Calculated properties

DFT (r2SCAN) predicts that LaRu2Al10 (Cmcm) has a volume of 16.5 A^3/atom.